DFT results

TiRuSi in Pnma, (100)-oriented surface, 9.0 Å film
functional: HSE06 hybrid DFT
mean density of states in a window of roughly ±0.2 eV centred on E$_{F}$: 0.434 states/eV per atom

rock-salt dysprosium monoselenide
functional: OFR2
mean density of states in a window of roughly ±0.2 eV centred on E$_{F}$: 3.059 states/eV per atom
mean magnitude of the group velocity on the Fermi surface: 0.651 10⁵ m/s
spin polarisation near the Fermi level: -91.77 %
highest spin moment of any atom: 4.277 Bohr magnetons

Hf$_{2}$NbVN$_{4}$ in Cm, (010)-oriented surface, 4.7 Å film
functional: DFT (PBEsol)
mean density of states in a window of roughly ±0.2 eV centred on E$_{F}$: 0.651 states/eV per atom

VNi$_{5}$, thin (110)-oriented layer, about 9 Å thick ({311} on the underlying cubic axes), with Co for the outermost Ni
functional: r2SCAN meta-GGA
remark: doubtful
mean density of states in a window of roughly ±0.2 eV centred on E$_{F}$: 0.887 states/eV per atom
spin polarisation near the Fermi level: -39.61 %
highest spin moment of any atom: 2.029 Bohr magnetons

Y4ScCu5 in P4/mmm
functional: HSE12
mean density of states in a window of roughly ±0.2 eV centred on E$_{F}$: 0.474 states/eV per atom

Pd$_{3}$CuZn in Cmcm, (110)-oriented surface, 7.9 Å film
functional: DFT-LDA
remark: doubtful
mean density of states in a window of roughly ±0.2 eV centred on E$_{F}$: 0.544 states/eV per atom

Mg$_{2}$B in P$\bar{3}$m1, (11$\bar{2}$0)-oriented surface, 7.8 Å film
functional: HSE06 hybrid DFT
remark: doubtful
mean density of states in a window of roughly ±0.2 eV centred on E$_{F}$: 0.292 states/eV per atom

Ca$_{2}$Pd$_{3}$ in Cmce, (110)-oriented surface, 4.7 Å film
functional: r²SCAN+rVV10
mean density of states in a window of roughly ±0.2 eV centred on E$_{F}$: 0.268 states/eV per atom

Cu$_{6}$Zn$_{5}$Ge in P2/m, (001)-oriented surface, 6.4 Å film
functional: DFT (PBEsol)
remark: doubtful
mean density of states in a window of roughly ±0.2 eV centred on E$_{F}$: 0.329 states/eV per atom

SrZnGa in Imm2, (100) surface, 9.2 Å film
functional: optB88-vdW
mean density of states in a window of roughly ±0.2 eV centred on E$_{F}$: 0.559 states/eV per atom

PtNi$_{3}$ in C2/m, (010)-oriented surface, 7.8 Å film
functional: HSE06 hybrid DFT
remark: doubtful: the cells may be in different spin or electronic states, so their differences needn't come from the stated change
mean density of states in a window of roughly ±0.2 eV centred on E$_{F}$: 0.203 states/eV per atom
spin polarisation near the Fermi level: -16.85 %
highest spin moment of any atom: 1.189 Bohr magnetons

Sr$_{2}$Pd$_{2}$Ga in Immm, (100)-oriented surface, 6.5 Å film
functional: DFT-LDA
mean density of states in a window of roughly ±0.2 eV centred on E$_{F}$: 0.603 states/eV per atom